DFT results

| crystal | symmetry | method | bulk modulus [GPa] |
|---|---|---|---|
| ordered MnGe0.25Si0.75 | R3, No. 146 | r2SCAN | 168 |
| BeO4Rh2 | Fd-3m, No. 227 | r2SCAN | 220 |
| Li2Ni19O32Si6 | C2/m, No. 12 | r2SCAN | 208 |
| Cu2Ge2O7Sr | Pnma, No. 62 | r2SCAN+U | 85 |